DFT results

monoclinic ordered GaTe0.5S0.5 (space group C2/m), atomically thin sheet, layer count 2 by GLLB-SC → hole eff. mass (directional harmonic avg.) 2.491 m0
monoclinic LaY2Sc3O9 (lanthanum yttrium scandium oxide) (space group Cm) by mBJ (remark: doubtful) → hole eff. mass (directional harmonic avg.) 9.335 m0